Calculated properties

PBEsol + Boltzmann transport with a constant relaxation time predicts that NiBi3 (No. 62) (r2SCAN structure, axes b < a < c) (remark: the same calculation in r2SCAN missed its lab check on Hall coefficients for a constant mean free path; without dispersion, so weakly bound layers or chains may lie too far apart; a component's sign depends on the scattering that is assumed; so anisotropic that a polycrystal's value can lie far from the mean) has an ordinary weak-field Hall coefficient at 295 K (negative if electron-like) (field along a) of 2.47 ×10⁻¹⁰ m³/C, an ordinary weak-field Hall coefficient at 295 K (negative if electron-like) (field along b) of -3.61 ×10⁻¹⁰ m³/C, an ordinary weak-field Hall coefficient at 295 K (negative if electron-like) (field along c) of 2.52 ×10⁻¹⁰ m³/C and an ordinary weak-field Hall coefficient at 295 K (negative if electron-like) (averaged over directions) of 0.457 ×10⁻¹⁰ m³/C.
optB88-vdW on rev-vdW-DF2 geometries predicts that an ordered monolayer of the alkyne C6H10 (Ge-H* + R-C≡CH → Ge-CH=CHR*, R = butyl) on Ge(100)-(2×1), with one H on each dimer atom (3.13 molecules per nm², 1 per cell) (remark: this kind of calculation missed its lab check; such changes were mostly too negative) has a change in work function on coating (the step in the vacuum level, with no band bending) of -0.80 eV.
RPBE on r²SCAN+rVV10 geometries predicts that one lead atom on an unsupported, defect-free monolayer of 1T-PtSe2 (remark: not checked against measurements) has a barrier to pass through the sheet from where it lands of 2.15 eV and a barrier to pass through the sheet from its deepest site of 2.25 eV.
scalar-relativistic CCSD(T) predicts that a two-atom system of uncharged Zn and Ta in free space (lowest electronic state found, head-on collision, by centre-of-mass energy) (remark: not checked against measurements) has a distance of closest approach (at 300 eV) of 0.868 Å.
r²SCAN+rVV10 gives H2 adsorbed on amorphous HfO2 substrate with 6.7 OH sites per square nanometer bearing the surface-bound MoCl4 and Cl fragments of a dissociated MoCl5 molecule (1.19 nm² cell) (remark: not checked against measurements; one patch of a glass that a learned potential made) a molecular adsorption energy (negative if bound) of -0.06 eV.
GGA-PBEsol gives BN (No. 216) (in tension along [111], other stresses relaxed) (remark: the same calculation in r2SCAN missed its lab check) an ideal tensile strength (first peak of the true stress) of 61.5 GPa.
r²SCAN+rVV10//rev-vdW-DF2 gives cyclo[CH(SiH2)CHCHCHCH]* → cyclo[CH(SiH)CHCHCHCH]* + H* on Si-terminated C54-TiSi2(111) (remark: the same calculation in rev-vdW-DF2 missed its lab check) an activation barrier from the adsorbed reactant of 0.36 eV.
r²SCAN + a wind-force scattering model gives the vacancy-mediated jump of one W solute atom into an adjacent vacant Cu site in Cu (No. 225) (2.53 Å jump with fractional vector 0, 0.5, 0.5) (remark: this method missed its lab check) an electron-wind coefficient K, the wind's effective charge times the resistivity (negative if pushed along the electron flow) (current along the jump) of -947 μΩ cm.